compound & symmetry & case & observed & theory & remark & result \\
\hline
hexagonal diamond Si & P63/mmc & (0001) surface, 12.7 Å film, hydrogen-capped & - & GGA-PBEsol & - & E$_{vac}$ − E$_{CBM}$ 3.65 eV \\
PdTeSe & P3m1, no. 156 & - & - & r2SCAN+rVV10 & - & average DOS within approximately ±0.2 eV of the Fermi level 0.406 states/eV per atom; avg. Fermi velocity v$_F$ 6.006 10⁵ m/s \\
dilithium disulfide & P6$_3$/mmc, no. 194 & - & - & MACE-MPA-0 (machine-learned potential) & - & maximum zone-centre vibrational frequency of the computational cell 412.6 cm⁻¹ \\
CsHgSbSe$_2$S & Cmc2$_1$, no. 36 & - & - & PET-OMat-S (machine-learned potential) & - & mean atomic volume 33.2 Å³ per atom \\
corundum-type diindium trioxide & R$\bar{3}$c, no. 167 & (0001) slab, 4.9 Å slab & In2O3 (Ia-3): electron affinity = 4.5 eV & PBE+D3(BJ) & - & E$_{vac}$ − E$_{CBM}$ 4.31 eV \\
strontium sulphite & P2$_1$/m, no. 11 & selenium replacing sulfur ($\mathrm{Se_{S}}$), 1 of 6 replaced & - & GGA-PBEsol & - & ΔE$_{sub}$ 1.59 eV \\
In$_3$GaP$_3$As & R3m, no. 160 & neutral phosphorus-on-gallium antisite defect ($\mathrm{P_{Ga}}$), 32 atoms per supercell, pure elements as reference & - & DFT-LDA & doubtful: it includes the strain energy of another functional's geometry & energy of formation 1.98 eV \\
zinc-blende GaSb & F-43m & (110) surface, 8.8 Å film & ionisation energy = 4.76 eV (single crystal, (110) face, photoelectric threshold) & HSE06 hybrid DFT & - & ionisation energy 4.91 eV \\
ordered CdS$_{0.625}$Se$_{0.375}$ & Pm, no. 6 & bismuth replacing cadmium ($\mathrm{Bi_{Cd}}$) (site 8 of 8), 1 of 16 replaced & - & DFT-LDA & - & lattice parameter a 6.866 Å; cell length b 4.131 Å; c-axis length 14.42 Å; mean dopant-site bond length (CN = 4) 2.787 Å; volumetric strain based on volume per atom 1.279 % \\
wurtzite magnesium telluride & P6$_3$mc, no. 186 & (11$\bar{2}$0) slab, 13.7 Å slab & - & r2SCAN meta-GGA & - & ionisation energy 6.16 eV \\
ordered Mg$_{0.5}$Zn$_{0.5}$O & Cm, no. 8 & neutral magnesium vacancy ($\mathrm{V_{Mg}}$) (site 2 of 3), 36 atoms per supercell, pure elements as reference & - & GGA-PBEsol & doubtful: it includes the strain energy of another functional's geometry & energy of formation 8.38 eV \\
TiNbSi$_4$ & Amm2, no. 38 & (010) slab, 7.0 Å slab & - & GGA-PBEsol & - & γ$_{surf}$ 2.06 J/m² \\
Hf$_2$GeSiO$_8$ & Pm, no. 6 & - & - & PBE0@PBE & - & calculated bandgap 5.18 eV \\
BaPbSr2Ti4O12 & P4/mmm & - & - & AM05 & doubtful: it includes the strain energy of another functional's geometry & enthalpy of mixing ΔH$_{mix}$ from the P4/mmm end members BaSrTi$_2$O$_6$ and PbSrTi$_2$O$_6$ 0.251 meV atom⁻¹ \\
InGaAlSb$_3$ & Imm2, no. 44 & (100) slab, 11.1 Å slab & - & GGA-PBE & - & ionisation energy 4.55 eV \\
ordered Ba$_{0.5}$Ca$_{0.5}$Sb$_2$ & Pm, no. 6 & neutral calcium-on-antimony antisite defect ($\mathrm{Ca_{Sb}}$) (site 1 of 4), 24 atoms per supercell, pure elements as reference & - & PET-OMat-S (machine-learned potential) & - & energy of formation -0.17 eV \\
MoPI & P6$_3$mc, no. 186 & - & - & r2SCAN+rVV10 & - & average DOS within approximately ±0.2 eV of the Fermi level 0.300 states/eV per atom \\
BaMg$_2$P$_2$ & P$\bar{3}$m1, no. 164 & - & - & PBE0@PBE & - & calculated bandgap 2.45 eV \\
MgO & Fm-3m & neutral Li interstitial, 54-atom cell, Mg-rich & - & PBE+D3 & doubtful: it includes the strain energy of another functional's geometry & energy of formation 4.26 eV \\
rutile iridium(IV) oxide & - & neutral hydrogen interstitial defect ($\mathrm{H_{i}}$), O-rich limit, 24-atom supercell & - & SevenNet-l3i5 (machine-learned potential) & - & energy of formation -0.11 eV \\
MnFeNi & I4mm & - & - & MEAM (force field) & - & incompressibility 161 GPa \\
TiNbC$_2$ & R$\bar{3}$m, no. 166 & - & - & GGA-PBE & - & average DOS within approximately ±0.2 eV of the Fermi level 0.316 states/eV per atom; avg. Fermi velocity v$_F$ 6.150 10⁵ m/s \\
nickel & - & slab cut parallel to the (0001) plane, thickness ≈ 10 Å, Au substituted for the outermost Ni & - & GGA-PBEsol & - & work function Φ 5.08 eV \\
In2GaAlSe4S2 & P1 & - & - & PET-OMat-S (machine-learned potential) & - & incompressibility 63 GPa \\